Simulation summary

When CrI2 [Cmc21] is calculated with r²SCAN+U+rVV10, the pressure derivative of the band gap is -139 meV/GPa, the theoretical band gap volume deformation potential is 2.13 eV, the theoretical direct band gap deformation potential ∂E$_{g}$,dir/∂ln V is 1.72 eV, the logarithmic volume derivative of the magnetic moment is 0.09 and the B is 15.3 GPa.
We ran DFT-r2SCAN on Ca$_{2}$Pt$_{3}$Ge [R-3m, No. 166] and found that its mean atomic volume is 18.5 Å^3/atom.